formula	symmetry	case	method	remark	result
CrSeI	Pmmn, No. 59	ultrathin sheet, number of layers: 1	r2SCAN+rVV10	-	net spin moment 1.00 μB/atom
CaGa2SiN4	I-42m	(100) surface, 7.4 Å film	DFT (r2SCAN)	-	conduction band minimum below the vacuum level 5.03 eV
Tl2TcCl6	Fm-3m	neutral Tl-on-Tc antisite, 36-atom cell	DFT (r2SCAN)	-	mean outward displacement of first-shell atoms from the defect site 0.233 angstrom; maximum host-atom displacement Δr_max 0.233 angstrom
HfZrPt2Pd4	P4/mmm, No. 123	-	DFT (r2SCAN)	-	average volume per atom 16.0 Å³/atom
Mn2PtNi9	P-3m1, No. 164	(0001) surface, film 6.1 angstroms in thickness	DFT (PBEsol)	-	electronic DOS in a window of about ±0.2 eV centered on the Fermi energy 1.325 states/eV per atom; degree of spin polarisation around E_F -57.56 %; largest local magnetic moment (spin contribution) 3.669 μ_B
LaIrAl	Pnma, No. 62	neutral aluminum monovacancy, relative to the pure elements, supercell of 24 atoms	vdW-DF-cx	doubtful: it includes the strain energy of another functional's geometry	E_f 2.38 eV
Te2Br	Pnma, No. 62	phosphorus substitutional on tellurium (site 1 of 4), substitution level 1/32	r2SCAN+D3(BJ)	-	cell length a 14.83 angstrom; b 4.003 angstrom; c-axis lattice parameter 13.31 angstrom; average of the 4 shortest interatomic distances from the doping site 2.843 angstrom; ΔV_atom/V_atom -1.891 %
Co2Al5	P6_3/mmc, No. 194	gallium substitutional on cobalt (12-fold site), substitution level 1/8	DFT-LDA	doubtful: it includes the strain energy of another functional's geometry	energy of substitution 2.62 eV
SrNi4Ga2	I4/mcm	-	MACE-MPA-0 (machine-learned potential)	-	formation energy -0.34 eV/atom
Ta2Ni5	Ibam, No. 72	(010) surface, film 10.9 angstroms in thickness	DFT (r2SCAN)	-	electronic DOS in a window of about ±0.2 eV centered on the Fermi energy 0.882 states/eV per atom
Nb3B2	P4/mbm, No. 127	selenium substitutional on boron, substitution level 1/12	TM	-	electronic DOS in a window of about ±0.4 eV centered on the Fermi energy 0.313 states/eV per atom
LuAgSn	-	(10-10) slab, ≈8 Å thick, Ag → Au substitution at the outermost Ag sites	hybrid DFT (HSE06)	-	calculated VBM–CBM gap 0.00 eV
Pd3Sn	I4/mmm, No. 139	neutral tin monovacancy, 32-atom host supercell, Pd-rich regime	r2SCAN+SOC	doubtful: it includes the strain energy of another functional's geometry	E_f 1.03 eV
Zn5S4Se	I-4, No. 82	-	Stillinger-Weber (force field)	-	average volume per atom 20.6 Å³/atom
Ta2PdSe6	C2/m, No. 12	niobium substitutional on tantalum, substitution level 1/6	BEEF-vdW	-	electronic DOS in a window of about ±0.4 eV centered on the Fermi energy 0.190 states/eV per atom
Ca3Pd4Al4	I-42m, No. 121	-	optB88-vdW	-	electronic DOS in a window of about ±0.4 eV centered on the Fermi energy 0.477 states/eV per atom